## Al6Ti2Nb [C222, orthorhombic]
WC results
density of states within about 0.2 eV of the Fermi level: 1.069 states/eV per atom

## HfNbO4 [P-4m2], on the lattice of HfTiO4
DFT (PBE) results
density of states within about 0.2 eV of the Fermi level: 0.683 states/eV per atom

## MoTaSe4 [P-6m2, hexagonal], biaxially strained by +1% in the (0001) plane
DFT (r2SCAN) results
density of states within about 0.2 eV of the Fermi level: 0.405 states/eV per atom

## WZrSi [P-62m, hexagonal]
DFT (r2SCAN) results
density of states within about 0.2 eV of the Fermi level: 0.947 states/eV per atom

## 1T-IrTe2, biaxially strained by +3% in the (0001) plane
r²SCAN+rVV10 results
density of states within about 0.2 eV of the Fermi level: 0.570 states/eV per atom
mean Fermi velocity: 5.917 10⁵ m/s

## TaHf3Se8, two-dimensional (2D) nanosheet
PW91 results
density of states within about 0.2 eV of the Fermi level: 0.337 states/eV per atom

## Co3Pd2RuSi3 [Amm2, orthorhombic]
revTPSS results
density of states within about 0.2 eV of the Fermi level: 0.644 states/eV per atom
spin polarisation near the Fermi level: -30.54 %
largest spin moment on one atom: 1.107 μB

## WTiCN [R3m, rhombohedral]
DFT (PBE) results
density of states within about 0.2 eV of the Fermi level: 0.336 states/eV per atom
mean Fermi velocity: 6.120 10⁵ m/s

## InGa2N2As [P3m1], at 6 GPa
DFT (r2SCAN) results
density of states within about 0.2 eV of the Fermi level: 0.146 states/eV per atom

## CdTi [R-3m, rhombohedral]
DFT (r2SCAN) results
density of states within about 0.2 eV of the Fermi level: 0.810 states/eV per atom
mean Fermi velocity: 2.951 10⁵ m/s
energy relative to the P4/nmm structure: 179.7 meV/atom

## NiCo [Pm-3m, cubic]
r²SCAN+rVV10 results
density of states within about 0.2 eV of the Fermi level: 1.135 states/eV per atom
mean Fermi velocity: 3.632 10⁵ m/s
spin polarisation near the Fermi level: -74.47 %
largest spin moment on one atom: 1.964 μB
measured: NiCo (Fm-3m): ordered moment 1.8 μB (for Co, neutron diffraction)

## Ru2Ni [Fm-3m], on the lattice of Fe2Ni
DFT (PBEsol) results
density of states within about 0.2 eV of the Fermi level: 1.456 states/eV per atom
mean Fermi velocity: 3.853 10⁵ m/s
largest spin moment on one atom: 0.000 μB
Drude plasma energy (mean over directions): 7.644 eV
resistivity times mean free path, ρλ (mean over directions): 4.125 10⁻¹⁶ Ω m²